Computed values

Within HISS, an O vacancy near the interface of SiO2 on relaxed Si0.25Ge0.75(001) (1.4 Å into the amorphous SiO2 from interface 1, total charge 0, reaction: Si-Si + H2 → Si-H + H-Si) (remark: one path at one site in one model; not checked against measurements) is found to have an energy of the transition state relative to the neutral site alone and H2 in the gas of 2.88 eV.
a pristine Hf–O bond near the a-HfO2/a-SiO2 interface (structural model 2) (0.9 Å into the amorphous HfO2 from interface 1, total charge 0, reaction: among the atoms of Hf-O + H2, a step that breaks Hf-O and H-H and forms Hf-O, Hf-H, Hf-O and O-H) was studied in HSE06 hybrid DFT (remark: one path at one site in one model; a more direct path may be much lower; may include a change elsewhere in the stack; not checked against measurements), where its energy of the transition state relative to the neutral site alone and H2 in the gas equals 1.83 eV.
vacant O site near the boundary between SiO2 and GaN(1-100) (0.7 Å into the amorphous SiO2 from interface 1, total charge 0, reaction: the O vacancy + H2 → 2 H on its cations) was studied in r2SCAN meta-GGA (remark: one path at one site in one model; an end point may not be fully relaxed; more than one step, with one saddle converged; not checked against measurements), where its energy of the transition state relative to the neutral site alone and H2 in the gas equals 1.96 eV.
Within r2SCAN+rVV10, an O vacancy near the interface of Al2O3 on In-terminated InAs(001) (0.4 Å into the amorphous Al2O3 from interface 1, the upper cation-terminated (001) face of InAs against Al2O3, total charge 0, reaction: the O vacancy + H2 → 2 H on its cations) (remark: one path at one site in one model; the H2 is bound to the site; an end point may not be fully relaxed; may include a change elsewhere in the stack; not checked against measurements) is found to have an energy of the transition state relative to the neutral site alone and H2 in the gas of 0.41 eV and an energy of the final state relative to the neutral site alone and H2 in the gas of -0.49 eV.
a regular Si-O bond near the interface of nitrided SiO2 on Si0.75Ge0.25(110) strained to Si (0.0 Å into the amorphous SiO2 from interface 1, total charge 0, reaction: among the atoms of Si-O + H2, a step that breaks H-H and forms Si-H and O-H) was studied in RPBE (remark: one path at one site in one model; a more direct path may be much lower; not checked against measurements), where its energy of the transition state relative to the neutral site alone and H2 in the gas equals 2.55 eV.